aluminum nitride (AlN), O substituting for N next to Zr substituting for Al, charge -1, spin 1/2, about Cs symmetry, nucleus: N with 3 Al at 1.85 to 1.88 Å and 1 Zr at 2.12 Å, 2.12 Å from the atom with the most spin, mean of 2 alike / r2SCAN on HSE06 geometries / ¹⁴N nuclear quadrupole coupling constant: -0.80 MHz / integrated spin magnetization in the atom's Voronoi volume: 0.043 electrons
beta-Si3N4 (P63/m), Si on N's site next to Ti on Si's site, charge +2, spin 3/2, on the N site with 3 Si at a mean 1.74 Å, about Cs symmetry, nucleus: N with 3 Si at 1.74 to 1.76 Å and 1 Ti at 2.75 Å, 2.75 Å from the atom with the most spin, mean of 2 alike / r2SCAN on HSE06 geometries (remark: the ground state is unsure) / ¹⁴N nuclear quadrupole coupling constant: -1.73 MHz / integrated spin magnetization in the atom's Voronoi volume: 0.043 electrons
monoclinic ZrO$_{2}$ (P2$_{1}$/c, #14), F substituting for O next to N substituting for O, charge -1, spin 1/2, on the O site with 4 Zr at a mean 2.21 Å and the O site with 3 Zr at a mean 2.09 Å, about C1 symmetry, nucleus: N with 4 Zr at 2.11 to 2.22 Å, part of the defect, 4.58 Å from the atom with the most spin / r2SCAN on HSE06 geometries / ¹⁴N nuclear quadrupole coupling constant: 0.45 MHz / integrated spin magnetization in the atom's Voronoi volume: 0.001 electrons
hafnium zirconium oxide (HfZrO$_{4}$) (Pc, #7), Al substituting for Hf next to N substituting for O, polar orthorhombic phase, Hf and Zr in alternate (001) planes, charge -1, spin 1/2, on the O site with 2 Hf and 1 Zr at a mean 2.11 Å, about C1 symmetry, nucleus: N with 1 Al at 1.97 Å, 1 Hf at 2.23 Å and 1 Zr at 2.25 Å, part of the defect and with the most spin / r2SCAN on HSE06 geometries (remark: this charge is never the stable one) / ¹⁴N nuclear quadrupole coupling constant: 5.62 MHz / integrated spin magnetization in the atom's Voronoi volume: 0.854 electrons
wurtzite GaN (P63mc), interstitial Mo, charge +1, spin 1/2, about C3v symmetry, nucleus: N with 4 Ga at 1.92 to 2.20 Å and 1 Mo at 2.25 Å, 2.25 Å from the atom with the most spin, mean of 3 alike / r2SCAN on HSE06 geometries / ¹⁴N nuclear quadrupole coupling constant: 0.67 MHz / integrated spin magnetization in the atom's Voronoi volume: 0.050 electrons
bixbyite In$_{2}$O$_{3}$, N substituting for O next to Zn substituting for In, charge +3, spin 1/2, on the In site with 6 O at a mean 2.19 Å, about C1 symmetry, nucleus: N with 2 O at 1.33 Å and 1 Zn at 1.93 Å, part of the defect and with the most spin / r2SCAN on HSE06 geometries / ¹⁴N nuclear quadrupole coupling constant: 4.81 MHz / integrated spin magnetization in the atom's Voronoi volume: 0.572 electrons